DFT results

According to PBEsol (partly with r2SCAN force constants) + T-matrix and Boltzmann transport, O on As's site in zinc-blende GaAs (F-43m) (neutral, 1 unpaired electron, O relaxed off the site) (remark: the same calculation in r2SCAN missed its lab check; leaves out scattering by the defect's spin or reorientation; rough, as it relaxed to another structure than r2SCAN's; that move may be an artifact of one k-point) has a number density of defects degrading the 300 K lattice thermal conductivity by 10% of 1.7e+19 cm⁻³ and a number density of defects degrading the 300 K lattice thermal conductivity by 50% of 2.4e+20 cm⁻³. According to r2SCAN + T-matrix and Boltzmann transport, Y_Ge in diamond-cubic Ge (Fd-3m) (q = +1, Y relaxed off-site, no electron–phonon scattering) (remark: this method missed its lab check on dopants that give free carriers; rough, as an atom is too loosely held to be harmonic; sensitive to a small gap between the defect's levels) has a number density of defects degrading the 300 K lattice thermal conductivity by 10% of 2.3e+18 cm⁻³ and a number density of defects degrading the 300 K lattice thermal conductivity by 50% of 4.5e+19 cm⁻³. At the PBEsol (partly with r2SCAN force constants) + T-matrix and Boltzmann transport level, Si on Al's site in alpha-Al2O3 (R-3c) (charge +1, no free-carrier scattering, averaged over directions) (remark: the same calculation in r2SCAN missed its lab check on dopants that give free carriers; the defect's scattering is probably a little low) shows a number density of defects degrading the 300 K lattice thermal conductivity by 10% of 3.6e+20 cm⁻³. At the r2SCAN + T-matrix and Boltzmann transport level, interstitial N in diamond cubic Si (Fd-3m) (charge +1, no free-carrier scattering) (remark: this method missed its lab check on dopants that give free carriers; rough, as an atom is too loosely held to be harmonic) shows a number density of defects degrading the 300 K lattice thermal conductivity by 10% of 3.9e+18 cm⁻³ and a number density of defects degrading the 300 K lattice thermal conductivity by 50% of 6.8e+19 cm⁻³. According to PBEsol (partly with r2SCAN force constants) + T-matrix and Boltzmann transport, Ni_Al in 2H-AlN (charge q = 0, 2S = 3, direction-averaged) (remark: the same calculation in r2SCAN missed its lab check; leaves out scattering by the defect's spin or reorientation) has a number density of defects degrading the 300 K lattice thermal conductivity by 10% of 6.8e+18 cm⁻³ and a number density of defects degrading the 300 K lattice thermal conductivity by 50% of 1.1e+20 cm⁻³. According to r2SCAN + T-matrix and Boltzmann transport, Mo on Al's site in zinc-blende AlAs (F-43m) (charge +1, 2 unpaired electrons, no free-carrier scattering) (remark: this method missed its lab check on dopants that give free carriers; the defect's scattering is probably a little low; leaves out scattering by the defect's spin or reorientation) has a number density of defects degrading the 300 K lattice thermal conductivity by 10% of 4.1e+18 cm⁻³ and a number density of defects degrading the 300 K lattice thermal conductivity by 50% of 5.8e+19 cm⁻³. At the HSE06 (partly with r2SCAN force constants) + T-matrix and Boltzmann transport level, Zn_Si in 3C-SiC (F-43m) (q = -2, without phonon-carrier scattering) (remark: the same calculation in r2SCAN missed its lab check on dopants that give free carriers; the defect's scattering is probably a little low; may not be converged in the phonon mesh) shows a number density of defects degrading the 300 K lattice thermal conductivity by 10% of 2.9e+18 cm⁻³ and a number density of defects degrading the 300 K lattice thermal conductivity by 50% of 7.7e+19 cm⁻³. At the HSE06 (partly with r2SCAN force constants) + T-matrix and Boltzmann transport level, a vacancy on O's site in GaInZnO4 (R3m) (ordered structure, O site coordinated by 1 Zn and 3 In, +2 charge state, electron-phonon scattering neglected, directionally averaged) (remark: the same calculation in r2SCAN missed its lab check on dopants that give free carriers; the defect's scattering is probably a little low; the real, disordered material conducts heat much less well; a lower structure may have been missed; this charge state may not be the stable one) shows a number density of defects degrading the 300 K lattice thermal conductivity by 10% of 4.2e+19 cm⁻³ and a number density of defects degrading the 300 K lattice thermal conductivity by 50% of 7.9e+20 cm⁻³. At the HSE06 (partly with r2SCAN force constants) + T-matrix and Boltzmann transport level, As_i in MgO (Fm-3m) (q = +3, without phonon-carrier scattering) (remark: the same calculation in r2SCAN missed its lab check on dopants that give free carriers; the defect's scattering is probably a little low) shows a number density of defects degrading the 300 K lattice thermal conductivity by 10% of 9.5e+18 cm⁻³ and a number density of defects degrading the 300 K lattice thermal conductivity by 50% of 1.2e+20 cm⁻³. At the r2SCAN + T-matrix and Boltzmann transport level, N_i in diamond (C) (q = -1, without phonon-carrier scattering) (remark: this method missed its lab check on dopants that give free carriers) shows a number density of defects degrading the 300 K lattice thermal conductivity by 10% of 2.9e+18 cm⁻³ and a number density of defects degrading the 300 K lattice thermal conductivity by 50% of 4.4e+19 cm⁻³. According to r2SCAN + T-matrix and Boltzmann transport, vanadium replacing silicon in β-Si3N4 (orientation-averaged, defect charge -1, spin moment 2 μB, neglecting scattering by free electrons and holes) (remark: this method missed its lab check on dopants that give free carriers; the defect's scattering is probably a little low; leaves out scattering by the defect's spin or reorientation; this method makes the pure crystal's conductivity far too high; a defect's relative effect may be much too large) has a number density of defects degrading the 300 K lattice thermal conductivity by 10% of 3.9e+18 cm⁻³ and a number density of defects degrading the 300 K lattice thermal conductivity by 50% of 5.9e+19 cm⁻³. At the r2SCAN + T-matrix and Boltzmann transport level, In_Zr in monoclinic ZrO2 (q = -1, without phonon-carrier scattering, orientational average) (remark: this method missed its lab check on dopants that give free carriers; the defect's scattering is probably a little low; the host's anharmonic force constants fit less well than usual) shows a number density of defects degrading the 300 K lattice thermal conductivity by 10% of 1.8e+20 cm⁻³.